Calculated properties

Formula & Symmetry & Case & Method & Remark & Result \\
\hline
amorphous multicomponent oxide with In, Ga and Zn cations in a mole ratio of 5:1:3 & - & O atom (bonded to 3 In at 2.11 to 2.14 Å), melt-quench model no. 2, without defects & LAK on r²SCAN geometries & such values missed their lab check; a learned potential made the glass & ¹⁷O quadrupolar coupling constant C_Q 4.24 MHz \\
bare W(110) & - & bis(cyclopentadienyl)dimethylhafnium adsorbed on a full inhibitor layer of aniline (bound by aniline → C6H6N* + ½ H2; 2.0 per nm²), 1.48 nm² cell & transition-state theory on optB88-vdW//r²SCAN+rVV10 & not checked against measurements; with estimated vibrations & Ea(molecular desorption, 250 °C) in the Arrhenius rate law 0.91 eV; decadic logarithm of the molecular desorption rate constant in s⁻¹ at 150 °C 6.9; decadic logarithm of the molecular desorption rate constant in s⁻¹ at 250 °C 9.0; decadic logarithm of the molecular desorption rate constant in s⁻¹ at 350 °C 10.4 \\
Ta & Im-3m, cubic & pure shear stress on the (001) plane in the [100] direction & RPBE & not checked against measurements & shear strain (engineering) at peak stress 21.9 % \\
zinc blende AlN with O on 12.5% of the anion sites and compensating vacancies on 4.17% of the cation sites & - & Al₄₆N₄₂O₆ supercell, cell shape and volume relaxed to zero stress & HSE06 on r²SCAN+rVV10 geometries & not checked against measurements & energy difference from the wurtzite phase, E − E_wurtzite 55.8 meV per formula unit \\
B20 CoSi & P213 & As on Si's site & RPBE & not checked against measurements & diagonal component of the isotropic elastic dipole tensor, P11 = P22 = P33 (positive for lattice expansion) 4.4 eV \\
S-decorated Σ9 [1-10] (221) symmetrical tilt GB in CsCl-type NiAl (S on Ni sites) & - & solute coverage 1.35 atoms/nm² & LAK + Landauer transport & the same calculation in r2SCAN missed its lab check on pure metals' clean boundaries; a lower structure may exist; may not be converged & additional specific resistance due to the solute 0.1 fΩ m²; AR 1.28 fΩ m²; average reflection probability R 57.5 %; Landauer conductance per unit cross-sectional area 0.4497 ×10¹⁵ S/m² \\
bare (0001)-oriented Ru relative to (0001)-oriented β-Si₃N₄ with surface group densities of 6.0 nm⁻² for OH and 6.0 nm⁻² for NH & - & initial uptake of (1-ethyl-1,4-cyclohexadiene)(ethylbenzene)ruthenium with no inhibitor, precursor pressure of 10 Pa & transition-state theory on optB88-vdW//r²SCAN+rVV10 (no better than guessing on published processes) & r2SCAN+rVV10 missed its lab check on sticking probabilities; first steps on ideal surfaces, not a film's selectivity; the limits are for a further step that takes 1 s or no time; the slab has a lower form; this approach missed its lab check on selectivity; uptake on Ru(0001) may be too high; uptake on hydroxylated Si3N4 may be too low & lower bound on log₁₀(r_Ru(0001)/r_Si₃N₄) for hydroxylated Si₃N₄ at 150 °C 6.8; lower bound on log₁₀(r_Ru(0001)/r_Si₃N₄) for hydroxylated Si₃N₄ at 250 °C 6.7; lower bound on log₁₀(r_Ru(0001)/r_Si₃N₄) for hydroxylated Si₃N₄ at 350 °C 6.6; upper bound of log10 of the Ru(0001)-to-hydroxylated-Si₃N₄ uptake-rate ratio at 150 °C 15.0; upper bound of log10 of the Ru(0001)-to-hydroxylated-Si₃N₄ uptake-rate ratio at 250 °C 15.9; upper bound of log10 of the Ru(0001)-to-hydroxylated-Si₃N₄ uptake-rate ratio at 350 °C 16.6 \\
amorphous multicomponent oxide with In, Ga and Zn cations in a mole ratio of 1:2:1 & - & O atom (bonded to 1 In, 1 Ga and 1 Zn; 3.23 Å from the defect) at interstitial H (charge -1; as a hydroxyl; nearest metals Ga at 2.5 Å, Ga at 2.6 Å, Ga at 2.9 Å, Ga at 3.0 Å and Zn at 3.2 Å) & LAK on r²SCAN geometries & such values missed their lab check; a learned potential made the glass; metals trap two of the electrons, and in HSE06 such forms are almost never as stable as charge +1 & ¹⁷O quadrupolar coupling constant C_Q 4.28 MHz \\
reaction AlH(iPr-amd)* → AlH* + iPr-amd* on Cu(111) & - & iPr-amd: N,N'-diisopropylacetamidinate & rev-vdW-DF2 & this method puts whole depositions too far uphill & energy of reaction with all species adsorbed separately 1.48 eV \\
AlZr & Cmcm, orthorhombic & off-center N on Al's site & r²SCAN + defect scattering theory & not checked against measurements; may depend on the cell's size & orientationally averaged specific residual resistivity (dilute limit) 64.3 μΩ cm per at.%; dρ_0,a/dc (c → 0) 23.9 μΩ cm per at.%; specific residual resistivity along the b axis (dilute limit) 89.4 μΩ cm per at.%; residual resistivity increase per at.% of defects along [001], dilute limit 79.5 μΩ cm per at.% \\
a-WO₃ with 4.1 OH/nm² (W native oxide model) & - & reaction O-H* + MoCl5 → O-MoCl4* + HCl at a full inhibitor layer of (dimethylamino)trimethylsilane (bound by SiMe3(NMe2) + H* → SiC3H9* + C2H7N; 2.7 per nm²), supercell area of 1.46 nm² & r²SCAN+rVV10 & not checked against measurements; a product has no bond to the surface, and might desorb; a surface atom is drawn up, over an unknown barrier; may be too low, as electrons probably enter the slab's coarsely sampled conduction band; one patch of a glass that a learned potential made & reaction energy from the separated reactants to the separated products 0.01 eV \\
CH₃OH(ad) → CH₂OH(ad) + H(ad) on EtCp/Ru(0001) (EtCp precoverage 1.9 × 10¹⁴ cm⁻²) & - & A = 1.59 nm² & harmonic transition-state theory on rev-vdW-DF2 & this method missed its lab check on clean surfaces' barriers & lg(k_fwd/s⁻¹) at 200 °C 5.1; lg(k_fwd/s⁻¹) at 300 °C 6.2; lg(k_fwd/s⁻¹) at 400 °C 6.9; log10 of the reverse rate constant in s⁻¹ at 300 °C, per site at unit coverages 4.3 \\
sub-stoichiometric tetragonal Hf₀.₇₅Zr₀.₂₅O₂ (P42/nmc) with 1.56% uncompensated vacancies on O sites & - & fully relaxed Hf₂₄Zr₈O₆₃ supercell, one special quasi-random structure & DFT (PBEsol) & the same calculation in r2SCAN+rVV10 missed its lab check; functionals disagree widely & tr(ε^S)/3 (static, relative) 74.3; smallest principal static relative permittivity, strain-clamped 18.6; middle eigenvalue of the static dielectric tensor at fixed strain 101.1; largest eigenvalue of the static dielectric tensor at fixed strain 103.3 \\
amorphous InGaO_x (In/Ga = 1/2) & - & In atom (neighbours O at 1.99, 2.07, 2.13 and 2.27 Å; nearest metal Ga at 3.00 Å; 2.29 Å from the defect) at an O vacancy (charge +1; the missing O was bonded to 4 In; nearest metals In at 2.2 Å, In at 2.3 Å, In at 2.3 Å, Ga at 3.3 Å and Ga at 3.6 Å) & LAK on r²SCAN geometries & a learned potential made the glass; it may ionize in a larger cell; this form is never the stable one in HSE06 & s contribution to the local spin moment in the PAW sphere 0.040 electrons; α minus β p-electron population in the atom's PAW sphere 0.025 electrons; d-orbital spin population in the atom's PAW sphere 0.008 electrons \\
Cd–Te pair (neutral atoms, isolated) & - & energies in the center-of-mass system, collision at zero impact parameter, lowest state found & scalar-relativistic r²SCAN & not checked against measurements & internuclear separation at closest approach for E = 1 eV 2.100 Å; internuclear separation at closest approach for E = 3 eV 1.970 Å; internuclear separation at closest approach for E = 10 eV 1.753 Å; internuclear separation at closest approach for E = 30 eV 1.510 Å; internuclear separation at closest approach for E = 100 eV 1.233 Å; internuclear separation at closest approach for E = 300 eV 0.990 Å \\
4H-SiC & P6₃mc, hexagonal & Pd_Si center, Si(h) site, total magnetization 2 μ_B (q = 0) and 3 μ_B (q = -1) & HISS & such barriers missed their lab check, and real ones can be far lower & Eb,n (classical, CC diagram, q = 0 before capture) 1.97 eV; Marcus barrier for electron capture in charge state 0 2.26 eV; non-radiative hole-capture barrier by Marcus theory, starting from charge state -1 1.52 eV \\
amorphous SiO₂ with 4.1 OH/nm² & - & reaction O-H* + Ru(cymene)(chd) → O-Ru(chd)(cymene·H)* (Ru(cymene)(chd) = (1,3-cyclohexadiene)(p-cymene)ruthenium) at a full inhibitor layer of acetic acid (bound by AcOH + OH* → C2H3O2* + H2O; 3.4 per nm²), less one molecule per cell,, cell footprint 1.45 nm², gas pressure set to 10 Pa & transition-state theory on rev-vdW-DF2//r²SCAN+rVV10 & not checked against measurements; an unconfirmed saddle; one patch of a glass that a learned potential made; the product can fall back, so it assumes a further step that takes 1 s; the slab has a lower form; with estimated vibrations & base-10 logarithm of the per-site net rate in s⁻¹ at 150 °C, assuming no competing reactions -20.2; base-10 logarithm of the per-site net rate in s⁻¹ at 250 °C, assuming no competing reactions -19.4; base-10 logarithm of the per-site net rate in s⁻¹ at 350 °C, assuming no competing reactions -18.9 \\
amorphous multicomponent oxide with In, Ga and Zn cations in a mole ratio of 3:1:1 & - & In atom (bonded to 6 O at 2.11 to 2.32 Å), melt-quench model no. 3, without defects & r²SCAN with semicore states & such values missed their lab check, which had only other elements; a learned potential made the glass & ¹¹⁵In quadrupolar coupling constant C_Q -98 MHz \\
isolated slab with 6 metal-atom layers built from bulk antipolar Pbca HfO₂ in the (100) orientation & - & indexed with a = 10.0 Å, b = 5.2 Å, c = 5.0 Å, (2×1) surface cell, unpassivated & r²SCAN on r²SCAN+rVV10 geometries & not checked against measurements & E_surf (mean of both faces) 1.95 J m-2; energy with respect to the bulk monoclinic (P21/c) phase 577.8 meV per cation; relative energy of the parent bulk polymorph, referenced to bulk monoclinic P21/c 44.1 meV per cation; magnitude of the vacuum potential step across the slab 0.00 eV \\
zinc-blende SiGe & F-43m, cubic & Pdᵢ center, atomically ordered alloy, minimum-energy site along the migration pathway & hybrid DFT (HSE06) & not checked against measurements & one third of the trace of the isotropic elastic dipole tensor, Tr(P)/3, in the 0 charge state (positive if the defect expands the lattice) 5.3 eV \\
gas-phase electron-impact dissociative ionization MoH(CO)₅ + e⁻ → H⁺ + Mo(CO)₅ + 2e⁻ & - & - & PBE0-D3(BJ)//ωB97X-D3(BJ) & not checked against measurements & 0 K thermochemical threshold energy 15.13 eV \\
gas-phase dissociation LaH(OMe)2 → LaH(OMe) + OCH3 & - & - & CCSD(T)//ωB97X-D3(BJ) & not checked against measurements & D_0 4.84 eV \\
rutile SnO₂ & - & Li_Sn center & hybrid DFT (HSE06) & a further charge may be stable & most positive stable charge 0.00 e; lowest stable charge state q -3 e \\
CCC adsorbed on the Mo(111) surface & - & - & rev-vdW-DF2 & this method missed its lab check; some starts fell apart, so it may be short-lived & ΔE_form (ref. CH₄(g) and H₂(g)) 3.77 eV \\